At the r2SCAN+SOC level, a (1 1 0) slab of ScPt2In intermetallic [P4/mmm, no. 123] (12.1 Å thick film) (remark: doubtful) shows a density of states within about 0.2 eV of the Fermi level of 0.421 states/eV per atom. At the MS-B86bl level, the (001) surface of VGa2Al8 [P-1] (13.9 Å film) shows a density of states within about 0.2 eV of the Fermi level of 0.535 states/eV per atom. According to BLYP, PdAg3 intermetallic [Pmmn, no. 59] has a density of states within about 0.2 eV of the Fermi level of 0.260 states/eV per atom. At the r²SCAN level, C1 N1 Sc4 [C2/m, no. 12] shows a density of states within about 0.2 eV of the Fermi level of 0.493 states/eV per atom. According to OFR2, a sheet of Mo1 Nb1 Se2 Te2 [Cm, no. 8] (thickness 1 layer) has a density of states within about 0.2 eV of the Fermi level of 0.703 states/eV per atom. At the r2SCAN-L level, La3AuGa2 [P4/mmm] shows a density of states within about 0.2 eV of the Fermi level of 0.913 states/eV per atom. According to HSEsol, the (110) surface of Sc3Zn2In [P4/mmm] (11.7 Å film) has a density of states within about 0.2 eV of the Fermi level of 0.633 states/eV per atom. According to HSE, a (1 0 1) slab of CoAuSn4 intermetallic [P4/mmm, no. 123] (7.4 Å thick film) has a density of states within about 0.2 eV of the Fermi level of 0.354 states/eV per atom. According to OFR2, the (101) surface of SrRu2Ge2 [I4/mmm] (11.9 Å film) has a density of states within about 0.2 eV of the Fermi level of 0.557 states/eV per atom. According to GGA-PBEsol, a (110) film of ordered Ta2W0.5Mo0.5 (t ≈ 9 Å, outermost W atoms replaced with Ti) has a density of states within about 0.2 eV of the Fermi level of 1.076 states/eV per atom. According to GGA-PBEsol, a (10-10) slab of Ca3Mg3In2 intermetallic [P-62m, no. 189] (6.9 Å thick film) (remark: doubtful) has a density of states within about 0.2 eV of the Fermi level of 0.790 states/eV per atom. At the BEEF-vdW level, a sheet of I1 N1 U1 [P4/nmm, no. 129] (thickness 1 layer) (remark: doubtful) shows a density of states within about 0.2 eV of the Fermi level of 1.316 states/eV per atom and a spin polarisation near the Fermi level of 100 %.